Simulation summary

1. Zr3O (R-3c): DFT (r2SCAN) calculated band gap 0.00 eV
2. AlPO4 (Fd-3m): hybrid DFT (HSE06) calculated band gap 6.77 eV; vs lab value: AlPO4 (phase not stated): optical gap 8.1 eV
3. AlMgN₃Sr₂ (No. 14): DFT (r2SCAN) calculated band gap 0.93 eV
4. Mo₂O₆Sr (No. 14): DFT (r2SCAN) calculated band gap 1.46 eV
5. SeTl₂ (No. 194): hybrid DFT (HSE06) calculated band gap 0.00 eV
6. Pd11Si4F4 (P21), no spin: DFT (r2SCAN) calculated band gap 0.00 eV
7. BiGeSe₄ (No. 15): r2SCAN+rVV10 calculated band gap 1.29 eV
8. ordered Mg₀.₇₅Zn₀.₂₅O (No. 221): hybrid DFT (HSE06) calculated band gap 4.21 eV
9. Fe₃O₁₅Rh₇ (No. 193): r2SCAN+U calculated band gap 0.46 eV
10. MgO₅SbSc (No. 13), non-spin-polarized: r2SCAN+rVV10 calculated band gap 3.25 eV
11. CoMnNaRbSe₃ (No. 19): DFT (r2SCAN) calculated band gap 1.04 eV
12. Ga₂GeP₄Zn (No. 82): DFT (r2SCAN) calculated band gap 1.22 eV
13. O₅TiZn₄ (No. 2): r2SCAN+U calculated band gap 0.00 eV
14. Zr3TaMo2B2CN3 (Amm2): DFT (r2SCAN) calculated band gap 0.00 eV
15. MnO₂Zn (No. 156): hybrid DFT (HSE06) calculated band gap 1.70 eV
16. Mn₅NiSi₆ (No. 11): DFT (r2SCAN) calculated band gap 0.00 eV
17. EuNb₂V₂ (No. 164): DFT (r2SCAN) calculated band gap 0.00 eV
18. IrKO₄ (No. 141): hybrid DFT (HSE06) calculated band gap 2.03 eV
19. α-SnSe (Pnma), no spin: r2SCAN+rVV10 calculated band gap 0.87 eV; vs lab value: SnSe (Pnma): band gap 0.9 eV (indirect)
20. ordered Ba₀.₅Ca₀.₅PbSn (No. 164): DFT (r2SCAN) calculated band gap 0.00 eV
21. ZnMo2O7 (R-3): hybrid DFT (HSE06) calculated band gap 5.11 eV
22. ClF₄KRb₂SeZr (No. 99): DFT (r2SCAN) calculated band gap 4.21 eV
23. Cr₃FeTe₆ (No. 163): DFT (r2SCAN) calculated band gap 0.00 eV
24. ZnNi3O4 (Pm-3m): hybrid DFT (HSE06) calculated band gap 3.66 eV